Simulation summary

We ran r²SCAN on cubic aluminium phosphide (F-43m) ((111)[1-10] shear loading, all other σ_ij = 0) and found that its true stress in shear at 1.4% strain is 0.59 GPa, its true stress in shear at 3.5% strain is 1.46 GPa, its true stress in shear at 7% strain is 2.86 GPa, its true stress in shear at 10.5% strain is 4.16 GPa, its true stress in shear at 14% strain is 5.31 GPa and its true stress in shear at 17.5% strain is 6.31 GPa. We ran HSE on Ag on Zn's site next to a vacancy of Zn in wurtzite ZnO (P63mc) (net spin 1 μB at charge -2 and 0 μB at charge -3) (remark: the pair isn't bound at some charges; such energies were too low in their lab check) and found that its vertical optical transition energy for electron ionization at q = -3 is 1.22 eV and its E_em^vert (h⁺ capture, initial q = -3) is 1.32 eV. When isolated Sc atom on free-standing monolayer h-BN with a tetravacancy (one N and its 3 neighbours removed) whose 6 rim sites are occupied by O is calculated with rev-vdW-DF2 on r²SCAN+rVV10 geometries (remark: the same calculation in r2SCAN+rVV10 missed its lab check), the E_sheet + E_free atom − E_sheet+atom at the most stable site is 1.65 eV, the transition-state energy for penetration relative to the free atom is -1.50 eV, the lowest-energy-site energy with respect to an adatom on the pristine monolayer is -1.11 eV and the transition-state energy for passing through the sheet, relative to an adatom on the pristine sheet is -0.96 eV. When CH2* on Cl-precovered Rh(111), 6.0 Cl nm⁻² (in-plane cell area 1.01 nm²) is calculated with optB88-vdW//rev-vdW-DF2 (remark: the same calculation in rev-vdW-DF2 missed its lab check on clean surfaces), the formation energy w.r.t. CH4(g) + H2(g) is 1.05 eV and the adsorption energy relative to that on the clean surface (positive = destabilized) is 0.30 eV. When an O atom (neighbours Ga at 1.84 Å (which has 4 O), Ga at 1.85 Å (4 O), Zn at 1.98 Å (4 O)) in amorphous oxide with a metal composition of In:Ga:Zn = 2:1:2 (undefected host, quenched structure no. 7, broadening width 1 eV, energies corrected to reproduce the experimental peak in ZnO) is calculated with LAK with a full core hole on r²SCAN geometries (remark: such values missed their lab check; a learned potential made the glass), the E_onset (O K-edge, σ = 0.25 Mb) is 532.65 eV, the O K-edge absorption centroid position in the 528–548 eV window is 538.58 eV, the energy position of peak 1 of 2 in the O K-edge X-ray absorption near-edge structure is 535.5 eV and the O K-edge absorption peak energy (2nd of 2 peaks) is 538.5 eV. When a V_O–2H complex near the a-Al2O3/monolayer MoS2 interface (in the amorphous Al2O3, 1.5 Å away from interface 1) is calculated with HSE06+D3(BJ) (remark: one site in one model; the defect moves or rebonds away from this site), the total spin magnetization in charge state 0 is 0.00 μ_B. When the ligand transfer F* + HI → I* + HF, which hands I to a top Hf atom (originally bonded to 6 F) on HfF4 in the amorphous phase (surface area of 1.39 nm² per cell) is calculated with transition-state theory on RPBE//r²SCAN+rVV10 (remark: r2SCAN+rVV10 missed its lab check on barriers; one site of one small amorphous model), the log10 of the reaction rate per free site (s⁻¹) from the gas at 1 Torr and 150 °C is -9.2, the log10 of the reaction rate per free site (s⁻¹) from the gas at 1 Torr and 250 °C is -7.0 and the log10 of the reaction rate per free site (s⁻¹) from the gas at 1 Torr and 350 °C is -5.6. We ran DD-r²SCAN on a Mg–Hf defect pair (Mg_Al–Hf_Al) in corundum (aluminum oxide) (ground-state configuration in each charge state) (remark: the supercell may bias an open shell's anisotropy; not checked against measurements) and found that its formation energy shift per percent of tensile biaxial (001) strain, q = +1, at E_F = E_V is -370 meV/%, its minimum ∂E_form/∂ε over orientations, uniaxial tension along [100] with lateral relaxation, charge state +1, Fermi level at E_v is -135 meV/% and its upper limit over orientations of the formation energy vs. tensile strain slope, uniaxial stress along [100], charge +1, Fermi energy at the valence band edge is -126 meV/%. When a Ga atom (neighbours O at 1.86, 1.88 and 1.94 Å; H at 1.55 Å; nearest metal In at 3.01 Å; 1.55 Å from the defect) at an O vacancy holding one H (charge -1; as H on metal; the missing O was bonded to 1 In and 2 Ga; nearest metals Ga at 1.6 Å, In at 1.7 Å, Ga at 2.1 Å, In at 3.5 Å and In at 3.6 Å) in amorphous oxide with a metal composition of In:Ga:Zn = 4:1:1 is calculated with HSE06 on r²SCAN geometries (remark: such values missed their lab check; a learned potential made the glass; it may ionize in a larger cell; metals trap two of the electrons, and in HSE06 such forms are almost never as stable as charge +1), the NQCC C_Q for Ga-71 is -30.5 MHz and the quadrupolar asymmetry is 0.82. When an In atom (bonded to 6 O; 3.01 Å from the defect) at interstitial H (charge -1; as a hydroxyl; nearest metals Ga at 2.4 Å, Ga at 2.6 Å, Zn at 2.7 Å, Ga at 2.8 Å and In at 3.0 Å) in amorphous oxide with a metal composition of In:Ga:Zn = 1:4:1 is calculated with r²SCAN (remark: such values missed their lab check, which had only other elements; a learned potential made the glass; it may ionize in a larger cell; metals trap two of the electrons, and in HSE06 such forms are almost never as stable as charge +1), the nuclear quadrupole interaction constant C_Q(¹¹⁵In) is 172 MHz and the quadrupolar asymmetry is 0.44. We ran r²SCAN+rVV10 on the reaction Si-C + HCl → Si-Cl + H-C of one molecule with one Si-C bond in Si40C44H60 model of a-SiC:H at 42 at% H (a single representative Si–C bond, 1.92 Å, whose attacked Si has 4 C nearest neighbours and whose leaving C has 2 H and 2 Si at angles of 103°, 109° and 120° to it, after the reaction step) (remark: the glass is a bond-switching model) and found that its interatomic distance from the attacked Si center to the leaving-group C is 3.62 Å, its Si(attacked)–Cl(molecule) distance is 2.14 Å, its distance between the attacking molecule's chlorine and the transferring hydrogen is 2.48 Å and its separation between the departing carbon and the hydrogen being transferred is 1.08 Å. We ran RPBE on r²SCAN geometries on Zr-for-Hf substitution in amorphous Hf41Si11N48 (mean of the per-site values) (remark: not checked against measurements; a learned potential made the glass; sites were chosen for an easy hop of the host's atom) and found that its solute–vacancy binding energy for an adjacent Hf vacancy (positive = attraction) is 0.00 eV, its vacancy-mediated migration barrier into an adjacent Hf vacancy is 1.62 eV and its Q − Q_self for the vacancy hop, with Hf as the self-diffusing atom (barrier difference less binding) is -0.03 eV. When the aqueous cleavage of the Si-O bond of Si(CH2CH2CF3)(CH3)2-OSiH3 (a cluster model of a silylated oxide or low-k film) by water (helped by H3PO4) (3 further explicit waters, etchant at 1 mol/L, direct path with no adduct) is calculated with r²SCAN-D4/SMD//B3LYP-D4 (remark: this method missed its lab check), the Gibbs free energy of the reactant complex relative to the separated reactants at 25 °C is 20.3 kJ/mol, the activation free energy with respect to the isolated reactants at 25 °C (Si–O scission with new Si–O bond formation and 2 H transfers) is 104.8 kJ/mol and the ΔG of the product complex vs. separated reactants (25 °C) is 27.4 kJ/mol. We ran r²SCAN on an O atom (bonded to 3 In; 3.56 Å from the defect) at interstitial H (charge -1; as a hydroxyl; nearest metals Ga at 2.3 Å, In at 2.6 Å, In at 2.7 Å, Ga at 2.7 Å and Ga at 2.7 Å) in amorphous In-Ga oxide (In:Ga = 1:1) (remark: such values missed their lab check; a learned potential made the glass; metals trap two of the electrons, and in HSE06 such forms are almost never as stable as charge +1; includes a lasting rearrangement of the glass; the sign means little, as η is near 1) and found that its ¹⁷O C_Q is -3.54 MHz and its quadrupolar asymmetry is 0.92. When a single W atom adsorbed at an A-type, square-microfaceted step of Cu(111) is calculated with RPBE (remark: the adatom is metastable, as it's lower once it enters or rearranges the surface), the energy at the lower step edge relative to the terrace is -0.976 eV. When the C-C pair (interstitial C) in RuAl (Pm-3m) (CsCl type structure, 108-site supercell, 3.06 Å apart, sharing 2 host neighbours, each C beside 2 Al and 4 Ru) is calculated with r²SCAN, the V_rel(pair) − ΣV_rel(isolated defects) is 0.3 Å³, the maximum host-atom displacement is 0.44 Å, the QTAIM atomic charge q(C) is -1.52 e and the minimum C-Al distance is 1.93 Å. When interstitial H in amorphous Al-Sn-Zn-O with an Al:Sn:Zn atomic ratio of 1:2:4 (mean across sites, E_F at CBM, reservoir ½H2) is calculated with r²SCAN (remark: a learned potential made the glass; not checked against measurements), the defect formation energy, q = +1 is -0.66 eV and the energy of formation at charge -1, taking only the hydride form for charge -1 is 0.91 eV. We ran vdW-DF2 on CoCp(CO)2 adsorbed on W(110), with half a layer of O in threefold hollows (2×1) (0.88 intact molecules per nm²) (remark: at best metastable, as a reacted form is lower in r2SCAN+rVV10) and found that its length of the shortest adsorbate-to-surface C-W bond is 2.26 Å. We ran r²SCAN+rVV10//rev-vdW-DF2 on the reaction Sc(acac)3* → Sc(CH3C(O)CHC(CH2)O)(acac)2* + H* on Al/Sc-terminated Al3Sc(111) precovered with 1.5 acac per nm² (2.03 nm² cell, acac: acetylacetonate) (remark: the same calculation in rev-vdW-DF2 missed its lab check on clean surfaces' barriers; the barrier may be too high, as the path starts above the reactants' lowest state; the layer rearranges into a higher form than its reference, and a lower one may exist) and found that its barrier height from the adsorbed reactant to the transition state is 1.20 eV and its transition-state energy referenced to the vapour-phase reactant is -1.30 eV. We ran r²SCAN on Zn-doped GaSb (F-43m, 2.7×10²⁰ cm⁻³, 1.56% of Ga sites substituted) (periodic neutral dopants, pristine r2SCAN+rVV10 cell) and found that its mean linear eigenstrain of the cell is -0.031 % and its lattice strain Δa/a_0 normalised by the number of dopant atoms per unit volume is -1.14 Å³. When the reaction Zr(CH3C(CH2)CH3)Cl3* → ZrCl3* + CH3C(CH2)CH3* on Al-terminated D023-ZrAl3(110) is calculated with harmonic transition-state theory on RPBE//rev-vdW-DF2, the log₁₀ of the forward rate constant k_f (s⁻¹) at 200 °C is 2.4, the log₁₀ of the forward rate constant k_f (s⁻¹) at 300 °C is 4.4, the log₁₀ of the forward rate constant k_f (s⁻¹) at 400 °C is 5.8 and the log10 k_b (s⁻¹ per site, unit coverages) at 300 °C is 5.5. When a Mg–Cd defect pair (Mg_Ga–Cd_Ga) in wurtzite gallium(III) nitride (P63mc) (charge -1, spin 1/2, about Cs symmetry, nucleus: N with 3 Ga at 1.90 to 1.93 Å and 1 Cd at 2.15 Å, 3.49 Å from the atom with the most spin, mean of 2 alike) is calculated with HSE, the integrated p spin density inside the atomic PAW sphere is 0.043 electrons. We ran HSE on V_C close to the interface between nitrided SiO2 and the polar faces of 4H-SiC (1.3 Å into the 4H-SiC from interface 1, the Si face, (0001), of 4H-SiC against nitrided SiO2, at a site bonded to 4 Si) (remark: one site in one model; this method missed its lab check) and found that its vertical charge transition level (charge 0 to -1) above the valence-band maximum of 4H-SiC is 3.36 eV, its E_relax after vertical transition (0 → -1) is 0.56 eV, its vertical charge transition level (charge -1 to 0) above the valence-band maximum of 4H-SiC is 2.18 eV, its E_relax after vertical transition (-1 → 0) is 0.63 eV and its mass-weighted displacement ΔQ between charge states 0 and -1 is 1.8 amu^½ Å. When Ir(CO)3 adsorbed on Ir(111) precovered with 6.2 CH3C per nm² (1.61 nm² cell) is calculated with rev-vdW-DF2, the shortest adsorbate-surface Ir-Ir bond length is 2.53 Å, the d(C_ads–Ir_surf), shortest is 1.96 Å, the d_max(Ir-C) within the adsorbate is 2.11 Å and the d_max(C-O) within the adsorbate is 1.20 Å. When an O atom (of a hydroxyl; neighbours In at 2.15 Å (which has 5 O), Zn at 2.30 Å (5 O), In at 2.42 Å (5 O); H at 0.974 Å; 0.97 Å from the defect) at interstitial H (charge +1; as a hydroxyl; nearest metals Zn at 2.6 Å, In at 2.6 Å, In at 2.7 Å, Zn at 2.9 Å and Ga at 3.2 Å) in amorphous InGaZnO4 (cooled at 270 K/ps) is calculated with LAK with a full core hole on r²SCAN geometries (remark: such values missed their lab check; a learned potential made the glass; includes a lasting rearrangement of the glass), the O K-edge XANES onset shift (same atom, with defect minus without) is 1.78 eV and the O K-edge XAS spectral centroid relative to that of the same atom in the absence of the defect is 0.61 eV. When a perovskite SrTiO3/SrSnO3 (110) superlattice (1/1 periodicity in cation planes, mechanically free, P21 space group, pseudocubic axes chosen so that a ≤ b) is calculated with DFT-LDA (remark: not checked against measurements), the lattice parameter along the a axis is 3.926 Å, the b is 3.929 Å, the length of lattice vector c is 3.954 Å, the formula-unit volume is 60.99 Å³, the mean metal–anion–metal bridging angle between octahedra is 161.7 deg and the largest departure of a unit-cell angle from 90° is 0.2 deg. When HCOOH* dissociation to CHOH* + O* on I/Mo(110) with 5.3 I atoms/nm² (in-plane cell area 1.12 nm²) is calculated with harmonic transition-state theory on rev-vdW-DF2 (remark: this method missed its lab check on clean surfaces' barriers; any barrier to entering the layer is left out), the log10(s_r) at 300 °C, with s_r the reactive sticking coefficient without blocking by the layer is 0.0. We ran DD-PBE0 on HSE06 geometries on a Cd substitutional (Cd_Ge) in diamond-cubic germanium (at the measured lattice, charge -1, spin 1/2, about Cs symmetry, nucleus: Ge with 4 Ge at 2.44 to 2.45 Å, 3.92 Å from the atom with the most spin) (remark: probably depends on the cell's size; sensitive to the k-mesh) and found that its Voronoi spin population of the atom is 0.022 electrons. We ran HSE on a Ta–C defect pair (Ta_Hf–C_O) in monoclinic hafnia (charge +2, spin 1/2, on the O site with 3 Hf at a mean 2.08 Å, about C1 symmetry, nucleus: Ta with 6 O at 1.98 to 2.19 Å and 1 C at 2.05 Å, part of the defect, 2.05 Å from the atom with the most spin) (remark: transition-metal guests' couplings missed their lab check; the orbital term is left out, and may be large; the isotropic part lacks core polarization; in a test radical the isotropic part was over 25% off the all-electron value) and found that its axial component b of the ¹⁸¹Ta hyperfine tensor (A∥ = A_iso + 2b) is -7.10 MHz. When TaN (P-6m2) (WC-type structure, in tension along [2-1-13], other stresses relaxed) is calculated with r²SCAN (remark: past the first instability in r2SCAN), the smallest tantalum–nitrogen separation at maximum stress between atoms that were neighbours at zero strain is 2.17 Å and the max. Ta-N interatomic distance at max. stress (zero-strain neighbor list) is 2.57 Å. When an O atom (neighbours Ga at 1.82 Å (which has 4 O), Zn at 1.98 Å (4 O), In at 2.06 Å (4 O)) in amorphous oxide with a metal composition of In:Ga:Zn = 1:3:6 (undefected host, quenched structure no. 7, broadening width 1 eV, energies corrected to reproduce the experimental peak in ZnO) is calculated with LAK with a full core hole on r²SCAN geometries (remark: such values missed their lab check; a learned potential made the glass), the E_onset (O K-edge, σ = 0.25 Mb) is 531.98 eV, the O K-edge absorption centroid position in the 528–548 eV window is 538.37 eV, the energy position of peak 1 of 3 in the O K-edge X-ray absorption near-edge structure is 534.0 eV, the O K-edge absorption peak energy (2nd of 3 peaks) is 535.8 eV and the E_peak (O K-edge absorption, peak 3 of 3) is 538.3 eV. We ran LAK ΔSCF on r²SCAN geometries on an In atom (neighbours O at 2.08, 2.10, 2.16 and 2.20 Å; H at 1.88 Å; nearest metal In at 3.23 Å; 1.88 Å from the defect) at an O vacancy holding one H (charge +1; as H on metal; the missing O was bonded to 3 In; nearest metals In at 2.1 Å, In at 2.2 Å, In at 2.3 Å, In at 3.1 Å and In at 3.2 Å) in non-crystalline In2O3 (remark: not checked against measurements; a learned potential made the glass; without the cell's charged background, about 0.2 eV higher per unit of positive charge) and found that its In 3d core-level shift (CLS) from the mean In binding energy in the pristine film is 0.03 eV.